Formula  Symmetry  Functional  Mixing enthalpy with respect to Fm-3m Mg2Si and Fm-3m Cd2Si [meV per atom]
ordered Mg1.75Cd0.25Si  P-43m, no. 215  r²SCAN  -6.332